Calculated properties

Calculations on LuTiSbO6 in P312 with r²SCAN yield a volume of 12 Å³ per atom.
Calculations on Rb2FeCl4 in I4/mmm (bands: pbesol, kelvin: 600) with PBEsol+DMFT on the frontier bands at 600 K yield an instantaneous local moment along one axis by DMFT on the frontier bands of 3.99 μB.
Calculations on Ca2LaRuO6 in P21 with r²SCAN yield a formation energy of -2.7 eV per atom.
Calculations on I2SbTh2 in R-3m, No. 166 with r²SCAN yield a formation energy of -1.2 eV per atom.
Calculations on Mn3O2S in C222_1, No. 20 with PBE yield a net magnetic moment of 0.0 μB per atom.
Calculations on Al3NO3 in R-3m, No. 166 with HSE06 yield a computed least direct gap of 5.86 eV.
Calculations on K2NaTi3Se8 in R-3m with r²SCAN yield a formation energy of -1.3 eV per atom.
With r²SCAN, we obtain for H5N in F-43m, No. 216 a net magnetic moment of 0.0 μB per atom.